DFT results

| formula | symmetry | system | functional | calculated largest eigenvalue gap in the neighborhood of the Fermi level [eV] | calculated highest occupied to lowest unoccupied eigenvalue gap [eV] |
|---|---|---|---|---|---|
| orthorhombic In$_{3}$AlAs$_{4}$ | #38 | neutral indium on the aluminum site, 32 atoms/cell | HSE06 | 0.851 | 0.851 |